With r²SCAN linear response, we obtain for Pd5Mn3 (Cmmm) (transition: Curie) a linear-response Curie–Weiss temperature ΘCW of -290 K and a width of the magnon spectrum calculated by linear response of 121 meV.